Computed values

HSE06 gives Mg3Al4O9 in P-1 a static permittivity of 8.7.
r²SCAN predicts that Hf2GeSiO8 in I-4 has a static permittivity of 15.0.
r²SCAN+U, with HSE06's ε∞ predicts that GaMoO₃ in No. 15 has a static permittivity of 8.3.
Measurements on SiO2 (amorphous, quartz glass) find a static permittivity of 3.8. r²SCAN gives stishovite (SiO2) in P42/mnm a static permittivity of 10.6.
r²SCAN predicts that Ca₃MoO₆ in No. 146 has a static permittivity of 17.1.
r²SCAN+U gives La₂MoO₆ in No. 15 a static permittivity of 18.9.
r²SCAN predicts that CaZr₂O₅ in No. 63 has a static permittivity of 12.6.
HSE06 gives Mg₃WO₆ in No. 146 a static permittivity of 15.5.
r²SCAN gives ScGaO3 in P63cm a static permittivity of 14.8.
r²SCAN gives ZnSc₃InGa₄TiO₁₅ in No. 5 a static permittivity of 22.5.
HSE06 gives LuMgAlO₄ in No. 62 a static permittivity of 16.4.
HSE06 predicts that Y₂WO₆ in No. 19 has a static permittivity of 18.0.
r²SCAN+U predicts that Tl₄WO₅ in No. 79 has a static permittivity of 36.9.
HSE06 predicts that CaGaTaO₅ in No. 15 has a static permittivity of 28.1.
HSE06 gives SrCa₅W₂O₁₂ in No. 146 a static permittivity of 17.3.
r²SCAN gives ScSeS in No. 2 a static permittivity of 19.4.